Crystal; Space group; Theory; ΔH_mix relative to CdGeN2 (I-42d) and CdSiN2 (I-42d) [meV atom⁻¹]
ordered CdSi0.5Ge0.5N2; I-4, tetragonal; PBEsol+D3(BJ); 3.805